Simulation summary

When Sn for Si in the film (site 10, with 8 Ti and 1 Si as neighbours) at a contact of amorphous Ti0.62Si0.38 on Si, sample 2 is calculated with r2SCAN (VASP, relaxed, spin orbit: False), the dopant segregation energy referenced to the bulk is 0.836 eV, the ΦBn shift is -0.00239 eV and the ΔV on dopant incorporation is 5.52 Å^3.

When a (11-23) grain boundary in ruthenium doped interstitially with sulfur at position 1 is calculated with LDA (VASP, on a learned potential's structure), the E_seg per defect is -2.08 eV and the interfacial energy of the grain boundary is 0.869 J m⁻².

When a Σ27(115) grain boundary in Cu with S at both interstitial site 1 and the loose substitutional site (2-fold supercell) is calculated with r2SCAN (our DFT code, on a learned potential's structure, coarse mesh), the E_seg per defect is -0.966 eV and the interfacial energy of the grain boundary is -0.123 J m⁻².

We ran the mean of r2SCAN and BEEF-vdW on atomic oxygen on the Pd monolayer supported on Rh/Ir(111) at a strain of +1% and found that its adsorption energy ΔE_O at θ = 1/4 ML is -1.03 eV, its adsorption energy E_ads of the O added between 1/4 and 1/2 ML is -0.421 eV, its differential O chemisorption energy (1/2 → 1 ML) is 0.77 eV, its ΔWF at 1/4 ML coverage is 0.77 eV, its perpendicular O vibrational frequency at 1/4 ML is 440 cm-1 and its energy to exchange the top two layers with adsorbed oxygen is -0.090 eV per atom.

We ran LDA (CP2K, unrelaxed, basis: double-ζ polarised) on a Σ9(221) grain boundary in Rh with Cl for its roomy atom and Cl for its tight atom and found that its specific grain boundary resistance is 0.6292 fΩ m².

We ran PET-MAD (a learned potential) on H hopping along Si³⁺-Si³⁺-CH2(for O) at a Si(110)/SiO2 interface, model H (entry 10: Si-Si 2.32 Å, Si-O-Si 122°) at +3.0% strain and found that its ΔE of the hop is 0.0732 eV and its migration energy barrier is 1.74 eV.

When the Sn dopant occupying Si site 3 in plane 1 of an amorphous Hf0.50Si0.50 contact to Si (1 Hf and 4 Si nearest neighbors, sample 4) is calculated with PET-MAD (a learned potential, unrelaxed), the dopant segregation energy referenced to the bulk is -0.429 eV.

We ran a tunnelling model on r2SCAN (VASP, relaxed) on the P dopant occupying Si site 1 in plane 2 of an amorphous Ti0.50Si0.50 contact to Si (1 Ti and 4 Si nearest neighbors, sample 7) and found that its log10(ρc [Ω·cm²]) is -9.33.

When O2 interacting with the -4.5%-strained W(110) slab carrying 3/4 ML of chemisorbed oxygen is calculated with BEEF-vdW (VASP), the activation energy for O2 dissociation is 0.00 eV, the reaction energy for dissociative O2 adsorption is -6.47 eV and the work function before O2 adsorption is 6.50 eV.

When B substituting for Si in plane 4 (site 1, 4 Si neighbors) at the a-Ti0.50Si0.50/Si interface, sample 6 is calculated with DFT (r2SCAN), the ΔV on dopant incorporation is -11.0 Å^3, the energy remaining after the dopant is removed is 0.00012 eV and the absolute value of the volume change that persists after the dopant is removed is 0.043 Å^3.

We ran LDA (SIESTA, on a learned potential's structure, basis: double-ζ polarised, mesh ang: 28, reach ang: 12, transmission mesh ang: 130) on a Σ5(310) CSL boundary in Mo decorated with S at interstice no. 3 and found that its specific grain boundary resistance is 1.200 fΩ m².

When oxygen adsorbed on a single atomic layer of aluminum on palladium (111) is calculated with PET-MAD (a learned potential), the adsorption energy ΔE_O at θ = 1/4 ML is -5.23 eV, the adsorption energy E_ads of the O added between 1/4 and 1/2 ML is -5.86 eV, the differential O chemisorption energy (1/2 → 1 ML) is -6.40 eV and the perpendicular O vibrational frequency at 1/4 ML is 450 cm-1.

When B hopping along Si⁰-Ge(for Si³⁺)-O at a Si(110)/SiO2 interface, model E (entry 2: Si-Si 2.30 Å, Si-O-Si 121°) with charge +1 is calculated with PET-MAD (a learned potential), the ΔE of the hop is 0.402 eV and the migration energy barrier is 0.572 eV.

When atomic oxygen on the Al(111) surface is calculated with RPA (VASP), the adsorption energy ΔE_O at θ = 1/4 ML is -4.39 eV and the adsorption energy E_ads of the O added between 1/4 and 1/2 ML is -4.90 eV.

When a Σ3(112) grain boundary in Cu with C at interstitial sites 1 and 3 (2-fold supercell) is calculated with PET-MAD (a learned potential), the E_seg per defect is -0.536 eV, the interfacial energy of the grain boundary is 0.106 J m⁻² and the grain-boundary free volume is 0.442 Å.

When a Σ13(320) Mo grain boundary with B at interstitial site 1 is calculated with r2SCAN (VASP, on a learned potential's structure, coarse mesh), the E_seg per defect is -3.28 eV and the interfacial energy of the grain boundary is 0.434 J m⁻².